We ran r2SCAN+rVV10 on Na2Pb3Br8 (space group C2/m) and found that its electron effective mass m_e* along the b direction is 0.36 m₀, its effective mass of electrons at an angle of 3° to the crystallographic c axis is 0.44 m₀ and its m_n* at 3° to the bc-plane normal is 1.7 m₀.
When Cu2GaSeS2 (space group Cc) is calculated with DFT-r2SCAN, the stiffness matrix element C46 is -9.1 GPa.
When Sc6Sb3As2Se (space group C2/m) is calculated with DFT-r2SCAN, the mean atomic volume is 22.9 Å³/atom.
When Fe2Si (space group P4/mmm) is calculated with DFT-r2SCAN, the average interband ε₂ between 800 and 2500 nm is 28.